Calculations on an In atom (bonded to 6 O at 2.07 to 2.30 Å) in a-InGaZnO₄ (cooling rate 270 K/ps) (defect-free, quenched sample 2) with HSE06 on r²SCAN geometries (remark: such values missed their lab check, which had only other elements; a learned potential made the glass) yield a quadrupole coupling C_Q of ¹¹⁵In of -140 MHz.